Ra₂GdBiO₆ (R3̄, rhombohedral)
functional: r2SCAN meta-GGA
distance between the nearest bismuth and oxygen atoms: 2.11 Å
distance between the nearest gadolinium and oxygen atoms: 2.26 Å
distance between the nearest radium and oxygen atoms: 3.07 Å

Al5P3Se3 (Pmm2)
functional: r2SCAN meta-GGA
distance between the nearest aluminum and selenium atoms: 2.32 Å
distance between the nearest aluminum and phosphorus atoms: 2.36 Å

Na₂Sn₃F₈ (P1, triclinic)
functional: r2SCAN meta-GGA
distance between the nearest tin and fluorine atoms: 2.04 Å
distance between the nearest sodium and fluorine atoms: 2.21 Å

Pd₅PtAu₂ (Pbam, orthorhombic)
functional: r2SCAN meta-GGA
unscreened Drude plasma frequency ħω_p: 5.29 eV
lowest of the three principal unscreened plasma energies: 5.22 eV
plasmonic FOM (−Re ε/Im ε) at 633 nm: 0.79
percentage of solar radiation absorbed by an opaque slab: 27 %
daylight transmittance of a 10 nm film: 25 %
hyperbolic window width: 0.00 eV

Mg₂CoIr₅B₂ (P4/mbm, tetragonal)
functional: r2SCAN meta-GGA
N(EF) including spin-orbit coupling: 0.37 per eV per atom
atomization energy per atom with SOC: 5.65 eV atom⁻¹

RbNaWS₄ (P2₁/m, monoclinic)
functional: r²SCAN+rVV10
Rb 4p orbital occupancy per atom: 6.0
occupied Rb 4p band center relative to the valence band maximum: -9.86 eV
W 5d orbital occupancy per atom: 4.6
S 3p orbital occupancy per atom: 4.6
occupied S 3p band center relative to the valence band maximum: -1.82 eV

RaCl₄ (C2/m, monoclinic)
functional: r²SCAN+rVV10
effective electron mass at 2° to the [101̄] direction: 1.1 mₑ
electron effective mass along b: 13 mₑ
effective electron mass at 20° to the [101] direction: 22 mₑ

Rh₅Ga₂P (Pbam, orthorhombic)
functional: r2SCAN meta-GGA
electric field gradient (EFG) Vzz at gallium nuclei: 6.64 ×10²¹ V/m²
EFG asymmetry parameter η at the Ga site: 0.12
Ga quadrupolar coupling magnitude: 27.5 MHz
max. NQR freq. (Ga): 13.8 MHz
electric field gradient (EFG) Vzz at phosphorus nuclei: 4.66 ×10²¹ V/m²
EFG asymmetry parameter η at the P site: 0.31

LaPd₂Cu (Pnma, orthorhombic)
functional: r2SCAN meta-GGA
Pd quadrupolar coupling magnitude: 153 MHz
max. NQR freq. (Pd): 40.6 MHz
electric field gradient (EFG) Vzz at copper nuclei: 7.11 ×10²¹ V/m²
EFG asymmetry parameter η at the Cu site: 0.41
Cu quadrupolar coupling magnitude: 37.8 MHz
max. NQR freq. (Cu): 19.4 MHz

BaSb₃ (C2/m, monoclinic)
functional: r²SCAN+rVV10
Fermi-level DOS projected onto Ba 5d orbitals (per eV per Ba atom): 0.073
Fermi-level DOS projected onto Sb 5s orbitals (per eV per Sb atom): 0.012
Fermi-level DOS projected onto Sb 5p orbitals (per eV per Sb atom): 0.12

ZnGaAlTe₃Se (P1, triclinic)
functional: HSE06 hybrid DFT
computed band gap: 2.14 eV

LiCaRhF₆ (P3̄1c, trigonal)
functional: r2SCAN meta-GGA
Bader volume averaged over Li sites: 2.9 Å³
Bader volume averaged over Ca sites: 12.0 Å³
Bader volume averaged over Rh sites: 11.9 Å³
Bader volume averaged over F sites: 14.4 Å³

K₂Al₂O(OH)₆ (Aea2, orthorhombic)
functional: HSE06 hybrid DFT
computed band gap: 6.40 eV

Mg₂Rh₂Si (P4/mbm, tetragonal)
functional: r2SCAN meta-GGA
bulk resistivity times mean free path along the axis where the product is largest: 20.8 ×10⁻¹⁶ Ω m²

CoHf6Cl15 (Im-3m)
functional: r2SCAN meta-GGA
VB1–VB2 splitting: 0.00 eV

Ba2PtSe (R-3m)
functional: r²SCAN+rVV10
average net Bader charge per Ba atom: 1.37 e
average net Bader charge per Pt atom: -1.35 e
average net Bader charge per Se atom: -1.39 e